{"compound": "WTa3Si4", "space_group": "Pmm2", "method": "GGA-PBEsol", "density of states within about 0.2 eV of the Fermi level [states/eV per atom]": 0.448}
{"compound": "KMgAs", "space_group": "P4/nmm", "system": "+3% biaxial strain in the (100) plane, other dimensions held", "method": "MS2", "calculated band gap [eV]": 1.33}
{"compound": "GeBi2Sb2Te7", "space_group": "P3m1", "method": "LDA", "calculated band gap [eV]": 0.21}
{"compound": "NaLi2F3", "space_group": "Immm", "system": "at 6 GPa", "method": "GGA-PBEsol", "remark": "without LO-TO splitting", "highest zone-center phonon [cm-1]": 477}
{"compound": "LiH", "space_group": "Fm-3m", "observed": "shear modulus = 35.9 GPa (polycrystal, 298 K, 6Li isotope, ultrasound), Young's modulus = 76 GPa (polycrystal, 298 K, 7Li isotope, ultrasound), C11 = 67.2 GPa (B1, single crystal, 298 K), C12 = 14.85 GPa (single crystal, 298 K, natural Li isotopes, adiabatic), C44 = 47.2 GPa (0 K, adiabatic, 7Li isotope)", "method": "SCAN", "shear modulus (Hill average) [GPa]": 43.32, "Young's modulus (Hill average) [GPa]": 92.85, "elastic constant C11 [GPa]": 82.52, "elastic constant C12 [GPa]": 12.93, "elastic constant C44 [GPa]": 50.15}
{"compound": "TaVSe2Te2", "space_group": "P-6m2", "system": "on the lattice of TaNbSe2Te2", "method": "LDA (VWN)", "magnetic moment [μB/atom]": 0.10}
{"compound": "Pt2SSe3", "space_group": "P2/m", "system": "-4.5% uniaxial strain along [010], other dimensions held", "method": "PBE+D3(BJ)", "remark": "doubtful: the average over energy may be far from the value at the Fermi level itself, and can even change the other way", "density of states within about 0.4 eV of the Fermi level [states/eV per atom]": 0.243}
{"compound": "TaAs", "space_group": "P-6m2", "system": "-3% biaxial strain in the (0001) plane", "method": "PET-MAD-S 1.6 (machine-learned potential)", "volume [Å³/atom]": 16.7}
{"compound": "ordered Cd0.5Zn0.5S0.5Se0.5", "space_group": "P3m1", "system": "-1.5% biaxial strain in the (0001) plane", "method": "GGA-PBEsol", "energy relative to the unstrained cell [meV/atom]": 3.225, "mean in-plane stress, positive in tension [GPa]": -1.481}
{"compound": "Ba4InNbO8", "space_group": "C2/m", "system": "at 6 GPa", "method": "GGA-PBE", "remark": "doubtful", "hole mass (harmonic mean over directions) [m_e]": 1.665}
{"compound": "HfZrSe4", "space_group": "P-4m2", "method": "GGA-PBE", "density [g/cm³]": 6.731, "mean distance to the nearest neighbour [Å]": 2.685, "lattice constant a [Å]": 4.629, "lattice constant c [Å]": 6.742, "mean distance from the Zr site to its 4 nearest neighbours [Å]": 2.690}
{"compound": "WS3", "space_group": "P21/c", "method": "GGA-PBEsol", "calculated band gap [eV]": 0.92}